Compound, Case, Method, Remark, Result
amorphous HfO2 surface with an OH density of 6.7 nm⁻², "reaction C2H5* + H2O → C2H6O + H* at a full inhibitor layer of iodoethane (bound by EtI → C2H5* + I*; 1.7 per nm²), simulation cell cross-section 1.19 nm²", optB88-vdW//r²SCAN+rVV10, r2SCAN+rVV10 missed its lab check on layers' densities and losses; one patch of a glass that a learned potential made, activation barrier (from the adsorbed state) 1.67 eV; transition-state energy (relative to the separated reactants) 0.96 eV; reaction energy (from the separated reactants to the adsorbed products) -0.75 eV
bare c-TaN(100) (distorted), "reaction HfCp2Cl2 → Hf(C5H5)2Cl* + Cl* (HfCp2Cl2 = dichlorobis(cyclopentadienyl)hafnium), simulation cell cross-section 1.54 nm²", r²SCAN+rVV10, this method missed its lab check on barriers; a structure isn't fully relaxed; its electronic state is in doubt; the ideal slab's distortion is peculiar to this cell, activation barrier (from the adsorbed state) 0.34 eV
Mo(110) (clean surface), "reaction [C5H4N]* + MoO2Cl2 → Cl* + [C5H4N]MoO2Cl* at a full inhibitor layer of pyridine (bound by pyridine → C5H4N* + ½ H2; 4.6 per nm²), simulation cell cross-section 1.54 nm²", optB88-vdW//r²SCAN+rVV10, "not checked against measurements; from a constrained structure, not a true saddle; the adsorbed precursor is ionized, so this holds only at about one per cell", activation barrier (from the adsorbed state) 1.63 eV
"amorphous SiO2 with 4.1 OH per nm², carrying the product of O-H* + CoCp2 → O-Co(C5H5)* + CpH", "reaction Co(C5H5)* + H2 → CoH(C5H5)* + H* (with that H on an atom that held the fragment), 1.45 nm² cell", optB88-vdW//r²SCAN+rVV10, not checked against measurements; a spin crossing wasn't calculated; an unconfirmed saddle; one patch of a glass that a learned potential made; the precursor's own reaction is doubtful; the slab has a lower form, activation barrier (from the adsorbed state) 1.06 eV; transition-state energy (relative to the separated reactants) 0.24 eV